| Compound | Space group | System | Theory | Ground-state q$_{Bader}$(B) [e] |
|---|---|---|---|---|
| magnesia | Fm-3m, #225 | boron dopant on a magnesium site adjacent to a fluorine dopant on an oxygen site, charge +2, atom: B with 3 O at 1.40 to 1.41 Å and 3 Mg at 2.44 Å, part of the defect | r²SCAN | 2.33 |